Simulation summary

With r2SCAN, we obtain for AgPt2Sc4Zn in R-3m a lattice constant a of 4.690 Å, a lattice constant c of 23.02 Å, a density of 8.444 g/cm³, a mean distance to the nearest neighbour of 2.843 Å and a shortest distance between two atoms of 2.828 Å.
With r2SCAN, we obtain for Cu substituting for Ga in GaAl5 in P-6m2 (1 in 4) a lattice constant a of 2.815 Å, a lattice constant c of 13.92 Å, a mean distance from the doped site to its 12 nearest neighbours of 2.795 Å and a change in volume per atom of -1.856 %.